Calculated properties

With DFT-PBEsol, we obtain for the band of the antisymmetric deformation of CH3 bonded to C (mixed with the scissor of CH2 bonded to C and N; 4 modes per cell) at the reacting site after the step O-H* + SiMe3(NEt2) → O-SiMe2(NEt2)* + CH4 on alpha-cristobalite SiO2 (101) surface carrying 4.9 × 10¹⁴ single silanols/cm² (computational cell 1.6 nm² in area) (remark: not checked against measurements; the product may have lower forms; rough, from few k-points) a sum of the two in-plane components of the infrared intensity per cell of 21 km/mol.